Compound & Space group & Case & Method & Result \\
\hline
LaYGa2O6 & R32 & at 5 GPa & DFT-PBE & a 5.499 angstrom; c-axis length 13.14 angstrom; D$_{calc}$ 6.708 g/cm3; mean nearest-neighbour (NN) spacing 2.042 angstrom; minimum first-shell distance around Ga 1.970 angstrom; first-shell Ga bond distance (max.) 1.994 angstrom \\
tetragonal VNbO$_4$ & I$\bar{4}$m2, no. 119 & spin polarization neglected & DFT-PBEsol & a 3.900 angstrom; c-axis length 8.545 angstrom; D$_{calc}$ 5.311 g/cm3; mean nearest-neighbour (NN) spacing 1.952 angstrom \\